Q: What does r2SCAN+rVV10 give for the (110) surface plane of pyrochlore In$_2$Ir$_2$O$_7$?
A: The work function is 5.32 eV.

Q: What does r²SCAN give for the (110) surface plane of CdGeTe$_4$Tl$_2$ [I-42m]?
A: The surface energy is 0.16 J/m².

Task: estimate the r2SCAN+rVV10 result for ScBr [R-3m].
Answer: formation energy -1.33 eV per atom

Task: estimate the r2SCAN+rVV10 result for S$_4$Tl$_3$ [R-3m].
Answer: formation energy -0.20 eV per atom

Q: What does r²SCAN give for WRh2Zn [I4/mmm]?
A: The bulk modulus is 262 GPa.

Task: estimate the r²SCAN result for Cu3PS4 [Pmn21].
Answer: electrons' distance to the next band at their edge 0.13 eV, holes' least distance to the next band, among the states near their edge 0.00 eV, hole mass in the lightest direction 0.77 mₑ, hole mass in the heaviest direction 1.39 mₑ, distance from the holes' edge to the other spin's 0.00 eV and holes' distance to the next band at their edge 0.43 eV

Q: What does HSE06 give for Li$_3$O$_8$V$_5$ [R-3m]?
A: The calculated band gap is 0.54 eV.

Q: What does r2SCAN+rVV10 give for BiTi$_7$ [Cmmm]?
A: The magnetic moment is 0.00 μB per atom.

Task: estimate the r²SCAN result for N in an interstitial position (N$_{\mathrm{i}}$) in Al$_3$C$_4$Hf$_2$ [P6$_3$/mmc].
Answer: volume that one added N atom takes up 9.8 Å³ and change of the cell's net moment with one N atom added 0.00 μB

Task: estimate the r²SCAN result for the (0001) surface plane of Bi$_2$O$_6$Sr [P-31m].
Answer: ionization energy 5.59 eV

Q: What does r²SCAN give for the (221) surface of YNi4Si [Cmmm] (no spin)?
A: The work function is 3.95 eV.

Q: What does r²SCAN give for the (102) surface plane of chalcopyrite magnesium silicon arsenide?
A: The adsorption energy of whole CH4 in r2SCAN is -0.16 eV.

Q: What does r²SCAN give for a neutral O vacancy in Gd5Si2BO13 [Pm]?
A: The change of the net moment by a vacancy is 0.00 μB.

Q: What does r²SCAN give for In$_3$Se$_4$ [C2/m]?
A: The magnetic moment is 0.00 μB per atom.

Task: estimate the r2SCAN+rVV10 result for CuPb$_3$Zr$_5$ [P6$_3$/mcm].
Answer: calculated band gap 0.00 eV

Task: estimate the G0W0 from r2SCAN result for Cd$_2$HgSSe$_2$ [Imm2].
Answer: calculated band gap by G0W0 1.16 eV

Task: estimate the the study of doping limits (r2SCAN+rVV10, against HSE06's band edges) result for Cl$_6$Cs$_2$NaSb double perovskite [Fm-3m].
Answer: n-type doping limit below the conduction-band bottom 2.08 eV

Q: What does HSEsol give for Ga2BiP [I-42d]?
A: The magnetic moment is 0.00 μB per atom.

Task: estimate the r²SCAN result for the (013) surface plane of NbNiP [Pnma] (without spin polarization).
Answer: surface energy 2.03 J/m²

Task: estimate the the study of a defect (r2SCAN, against HSE06's band edges) result for As in an interstitial position (As$_{\mathrm{i}}$) in Ba$_2$Bi$_2$O$_5$ [P2$_1$/c].
Answer: defect's formation energy in mid-gap, under the growth that favours it 2.92 eV and interstitial's formation energy in mid-gap, from its element 1.26 eV

Task: estimate the r²SCAN result for GdMn$_3$O$_{12}$V$_4$ [Im-3].
Answer: formation energy -2.62 eV per atom

Task: estimate the RPBE result for the (100) surface of Zr4BN3 [Pm-3m].
Answer: adsorption energy of H by RPBE -0.266 eV

Q: What does r2SCAN+D4 give for ordered MoTe$_{0.5}$Se$_{1.5}$ [Cmce]?
A: The magnetic moment is 0.00 μB per atom.

Task: estimate the r²SCAN result for the (012) surface plane of CuFe$_2$Ge$_2$ [Pmma].
Answer: surface energy 1.58 J/m²